Computed values

* CaTm2O4 (Fd-3m), temperature: 600, mass of: Tm, mass: 45.0: Boltzmann equation in r2SCAN, with Tm's mass set to 45 κl,avg (600 K, BTE, r2SCAN, mass of one element modified) 9.11 W m-1 K-1, maximum directional κL at 600 K from the r2SCAN phonon Boltzmann transport equation with one element's mass modified 9.11 W m-1 K-1, κ_lat along the lowest-conductivity axis (T = 600 K, BTE, r²SCAN, mass of one atomic species changed) 9.11 W m-1 K-1, κL,max/κL,min at 600 K (r²SCAN, BTE, mass of one element modified) 1.00, direction-averaged κL at 600 K without isotope scattering (r2SCAN phonon BTE, modified atomic mass for one element) 9.15 W m-1 K-1, mean relative phonon linewidth at 600 K (BTE, r2SCAN, one element's mass changed) 2.11 %